r2SCAN run on NTa [#187], substitutional La on the Ta site, chemical-potential range limited by precipitation of the pure elements or by vacancies forming spontaneously, without other compounds as competing phases (remark: not checked against measurements; a structure wasn't relaxed in its final electronic state; may not be converged with the cell's size) finished: solution energy (Ta-rich, La from bulk La) = 4.92 eV, solution energy (N-rich, La from bulk La) = 2.26 eV
optB86b-vdW on r²SCAN geometries run on AlOs [#221], substitutional W on the Os site (remark: not checked against measurements; may not be converged with the cell's size) finished: solution energy (against bulk W and bulk Os) = 1.10 eV
r2SCAN run on TiSi [Pnma], Ga on Si's site, rich limits set by the pure elements or spontaneous vacancies, ignoring other compounds (remark: not checked against measurements) finished: solution energy (Ti-rich, Ga from bulk Ga) = -1.08 eV, solution energy (Si-rich, Ga from bulk Ga) = 0.53 eV
optB86b-vdW on r²SCAN geometries run on CoSi₂ [#225], substitutional Rh on the Co site, chemical-potential range limited by precipitation of the pure elements or by vacancies forming spontaneously, without other compounds as competing phases (remark: not checked against measurements) finished: solution energy (Co-rich, Rh from bulk Rh) = 0.11 eV, solution energy (Si-rich, Rh from bulk Rh) = -1.23 eV
r²SCAN+rVV10 on r²SCAN geometries run on extra Ni atom in organosilicate low-k glass (SiCOH) with one methyl group bonded to each Si, net charge +1, Fermi energy at midgap, cell average over ground-state sites (remark: not checked against measurements; the glass is a bond-switching model) finished: solution energy (against bulk Ni) = 2.65 eV, solution energy (against a free Ni atom) = -2.20 eV
r²SCAN+rVV10 on rescaled r²SCAN geometries run on RhSi [#62], interstitial S, ground-state site, S next to 1 Si and 3 Rh, Si displaced from lattice positions, reference S₂(g) (remark: not checked against measurements) finished: solution energy (without zero-point energy) = 2.93 eV, solution energy (with zero-point energy from r2SCAN) = 2.99 eV
optB86b-vdW on r²SCAN geometries run on IrSi [#62], substitutional Cr on the Ir site (remark: not checked against measurements) finished: solution energy (against bulk Cr and bulk Ir) = 1.06 eV
r2SCAN run on AlCV₂ [#194], substitutional Zn on the vanadium site (remark: not checked against measurements) finished: solution energy (against bulk Zn and bulk V) = 2.68 eV
RPBE on rescaled r²SCAN geometries run on MoP [#187], one C atom captured by the Mo monovacancy, C coordinated by 3 P and 1 Mo, vacancy formation energy included, C referenced to diamond and removed Mo to elemental Mo (remark: not checked against measurements) finished: solution energy (without zero-point energy) = 4.19 eV
r2SCAN run on CZr [#225], substitutional Pt on the Zr site, chemical-potential range limited by precipitation of the pure elements or by vacancies forming spontaneously, without other compounds as competing phases (remark: not checked against measurements) finished: solution energy (Zr-rich, Pt from bulk Pt) = 4.18 eV, solution energy (C-rich, Pt from bulk Pt) = 3.03 eV
PBEsol on r²SCAN geometries run on N₅Ta₄ [#87], substitutional Fe on the Ta site, chemical-potential range limited by precipitation of the pure elements or by vacancies forming spontaneously, without other compounds as competing phases (remark: not checked against measurements) finished: solution energy (Ta-rich, Fe from bulk Fe) = 3.11 eV, solution energy (N-rich, Fe from bulk Fe) = 0.28 eV
RPBE on r²SCAN geometries run on an extra Li atom in amorphous Ni50Zr50, relaxed from the largest voids, mean over sites (remark: not checked against measurements; a learned potential made the glass) finished: solution energy (against bulk Li) = 0.67 eV
PBEsol on r²SCAN geometries run on an extra Zn atom in amorphous Zn2SiO4, charge +2, Fermi level at mid-gap, mean over cells' lowest sites (remark: not checked against measurements; a learned potential made the glass) finished: solution energy (against bulk Zn) = -1.09 eV, solution energy (against a free Zn atom) = -2.68 eV
r2SCAN run on excess Ag atom in non-crystalline Si₃N₄, net charge +1, Fermi energy at midgap, cell average over ground-state sites (remark: not checked against measurements; a learned potential made the glass; the guest binds to a flaw of the glass in some cells) finished: solution energy (against bulk Ag) = 1.59 eV, solution energy (against a free Ag atom) = -1.28 eV
RPBE on rescaled r²SCAN geometries run on Mo3Al [Pm-3n], He trapped at a vacancy of Al, He next to 12 Mo, including the vacancy's formation, He taken from He gas, removed Al referred to the pure element (remark: not checked against measurements) finished: solution energy (without zero-point energy) = 5.95 eV, solution energy (with zero-point energy from r2SCAN) = 6.01 eV
optB86b-vdW on r²SCAN geometries run on CNb [#225], substitutional Ca on the Nb site, chemical-potential range limited by precipitation of the pure elements or by vacancies forming spontaneously, without other compounds as competing phases (remark: not checked against measurements) finished: solution energy (Nb-rich, Ca from bulk Ca) = 0.80 eV, solution energy (C-rich, Ca from bulk Ca) = 0.68 eV